Computed values

compound & symmetry & case & functional & remark & result \\
\hline
zinc-blende gallium arsenide & F$\bar{4}$3m, no. 216 & hydrogen interstitial defect paired with magnesium replacing gallium, charge 0, Cs symmetry, local vibrational mode: the 5th highest of 5, shared by the defect's Mg and H & r2SCAN & the cell may be too small & ν$_{harm}$ 348 cm^-1; harmonic mode frequency ω (defect Mg as ²⁶Mg instead of ²⁴Mg) 344 cm^-1 \\
(0001) surface of β-Si$_{3}$N$_{4}$ bearing 6.0 NH$_{2}$ and 6.0 NH per square nanometer & - & band of the N-H stretch of hydrogen-bonded NH bonded to two Si (one mode per cell) at the reacting site after the step N-H* + Si(nPr)(OMe)3 → N-Si(nPr)(OMe)2* + MeOH, cell area 1.5 nm² & r²SCAN+rVV10 & not checked against measurements; the product may have lower forms & IR intensity per cell from the dynamic dipole normal to the surface 50 km/mol \\
Ir (iridium) & Fm$\bar{3}$m, no. 225 & Mo impurity on the (111) surface, surface: vicinal (332) (unreconstructed), step: B (close-packed, triangular microfacet), terrace width: 12.5 Å, line density: 1 Mo/8.1 Å of step, site: substitutional Mo_Ir (top layer, mid-terrace) & PBEsol & converged only to about 0.04 eV & ΔΦ relative to the clean surface 0.10 eV \\
Si/Ti-terminated (210) face of TiSi with one tin atom substituted at a top-layer silicon site & - & unit-cell axes b < c < a & r²SCAN+rVV10 on rescaled rev-vdW-DF2 geometries & the same calculation in rev-vdW-DF2 missed its lab check on pure metals; run without spin, though it may be magnetic & impurity formation energy E$_{form}$ for Sn in place of Si, relative to the elemental solids α-Sn and Si 0.22 eV; impurity segregation energy, E(this site) − E(same site type 5.0 Å deep) -1.77 eV \\
amorphous Ga-Zn oxide (Ga:Zn = 5:1) & - & O atom (bonded to 3 Ga; 2.95 Å from the defect) at an O vacancy holding one H (charge +1; as H on metal; the missing O was bonded to 3 Ga; nearest metals Ga at 1.7 Å, Ga at 1.8 Å, Ga at 2.6 Å, Ga at 3.3 Å and Ga at 3.4 Å) & HSE06 on r²SCAN geometries & such values missed their lab check; a learned potential made the glass; includes a lasting rearrangement of the glass & NQCC C_Q for ¹⁷O 6.21 MHz \\
m-hafnium oxide & - & vanadium replacing hafnium, charge -2, spin 3/2, about C1 symmetry, nucleus: V with 6 O at 2.04 to 2.29 Å, part of the defect and with the most spin & HSE06 & not checked against measurements & ⁵¹V quadrupolar coupling constant 0.81 MHz; electric field gradient asymmetry parameter 0.53 \\
zinc-blende GaP & F-43m & interstitial B, charge +1, no free-carrier scattering, 1e20 defects/cm³ & PBEsol (partly with r²SCAN force constants) + T-matrix and Boltzmann transport & the same calculation in r2SCAN missed its lab check on dopants that give free carriers; the defect's scattering is probably a little low; from a small supercell, whose images affect the defect strongly & lattice thermal conductivity at 300 K with defect scattering from force-constant changes only (defect mass neglected) 25.6 W m⁻¹ K⁻¹ \\
a-InGaZnO$_{4}$ with 6.9 OH/nm² & - & reaction O-H* + O-WCl4* → (O)2WCl3* + HCl (later ligand exchange; following O-H* + WCl5 → O-WCl4* + HCl; the grafted W is bonded to one O and one OH of the surface), 1.16 nm² surface cell & r²SCAN+rVV10 & one patch of a glass that a learned potential made; other bonds change too; the initial surface has a lower form; the reference surface relaxed to a lower form; the saddle covers only part of the step; the starting fragment isn't quite the equation's & zero-point energy correction to the activation energy -0.01 eV \\
ZrSi$_{2}$ (zirconium disilicide) & Cmcm, no. 63 & bismuth replacing zirconium & PBEsol on r²SCAN geometries & not checked against measurements & heat of solution of bismuth (references: bulk Bi and bulk Zr) 5.72 eV \\
slab model of the monoclinic ZrO$_{2}$ (111) surface (P21/c, free-standing, 6 cation layers) & - & bare, doped with 1 Al for Zr and 1 interstitial H per 49 Å² cell, dopants in the middle layers & r²SCAN+rVV10 & not checked against measurements & mean CN_eff(Al) 5.8; ⟨d$_{bond}$⟩ of Al 1.946 Å; average Bader effective charge of Al 2.52 e; closest Al···H contact distance 2.26 Å; bond-vector change averaged over bonds far from the dopants 0.04 Å \\
HCOOH(ads) → HCOO(ads) + H(ads) on Ru(0001) at a C$_{2}$H$_{5}$ precoverage of 4.9 nm⁻² & - & surface cell area 1.02 nm² & optB88-vdW//rev-vdW-DF2 & the same calculation in rev-vdW-DF2 missed its lab check on clean surfaces' barriers; the layer has a lower arrangement that the search missed; the search may have missed a lower arrangement of the layer; any barrier to entering the layer is left out & TS energy vs. gas-phase reactant -0.46 eV \\
bare (10$\bar{1}$0) face of GaN & - & surface N atom (bonded to 3 Ga, and to Si of the adsorbate; 0.2 Å above the adsorbate-free surface's top heavy atom) beside reacted SiCl4 (split into Cl3Si (on Ga and N) and Cl (on Ga)), coverage = 1.01/nm2 & r²SCAN ΔSCF on r²SCAN+rVV10 geometries & its lab check passed, but had no case like this; other products may be lower & N 1s binding energy (referenced to the vacuum level of the adsorbate-free surface, calibrated to one measured line) 402.79 eV; N 1s core-level shift with respect to the substrate line 1.00 eV; initial-state contribution to the N 1s core-level shift relative to the substrate peak 0.72 eV; N 1s core-level shift from the substrate line (final-state part only) 0.28 eV \\
reaction Si$_{2}$H$_{6}$* → SiH$_{3}$SiH$_{2}$* + H* on Si-terminated CoSi$_{2}$(111) precovered with 2.7 (Cp) per nm² & - & surface cell area 1.49 nm² & optB88-vdW//rev-vdW-DF2 & the same calculation in rev-vdW-DF2 missed its lab check on clean surfaces' barriers; the layer rearranges into a higher form than its reference, and a lower one may exist; the barrier may be far too high, as the path may not begin at the reactant's lowest pose; the search may have missed a lower arrangement of the layer; DFT didn't follow the whole path & transition-state energy relative to the separately adsorbed products 1.14 eV \\
InAs (110) surface, no adsorbates & - & etch step *AsH2 + *AsH → *As + AsH3(g) (AsH3 forming from AsH2 and a neighbouring AsH; once the site has reacted with 3 HBr), 1.57 nm² surface cell & RPBE//r²SCAN+rVV10 & not checked against measurements; a higher saddle may lie on the way; the initial surface may have a lower form & energy barrier 1.28 eV; backward barrier from the adsorbed product state 0.59 eV \\
CH$_{2}$CHCHCH$_{2}$-precovered Mo(110) (1.8 CH$_{2}$CHCHCH$_{2}$ per nm²) with adsorbed N$_{2}$O & - & surface cell area 1.12 nm² & r²SCAN+rVV10//rev-vdW-DF2 & the same calculation in rev-vdW-DF2 missed its lab check on clean surfaces; the layer rearranges into a higher form than its reference, and a lower one may exist; an adsorbed state may be short-lived; it may split as it lands; the layer has a lower arrangement that the search missed & E$_{ads}$ (negative if bound) -3.08 eV \\
gas-phase oxidative addition Pt(CH3)2(cod) + Cl2 → Pt(CH3)2(cod)Cl2 & - & cod: 1,5-cyclooctadiene & ωB97X-D3(BJ) & a species has a lower, rearranged form; a species has a lower isomer & d(Cl–Cl) of the cleaved bond in the product 3.24 Å; residual Mayer bond order of the cleaved Cl-Cl bond in the product 0.00; interatomic distance of the shorter new Pt-Cl bond in the product 2.31 Å; Mayer BO of the shorter new Pt-Cl bond in the product 0.86; Pt-Cl distance of the longer new bond in the product 2.44 Å; product Pt-Cl Mayer bond order, longer of the new bonds 0.67 \\